Calculated properties

## Ni9Zn2Al (P4/mmm)
r2SCAN results
Ni 3d PDOS at E_F (states/eV/Ni atom): 0.67
Zn 3d PDOS at E_F (states/eV/Zn atom): 0.027
Al 3p PDOS at E_F (states/eV/Al atom): 0.14

## LiAuF6 (R-3)
r2SCAN shifted to the HSE06 gap results
refractive index perpendicular to the c axis at 589 nm: 1.82
refractive index for 589 nm light polarised parallel to the c-axis: 1.84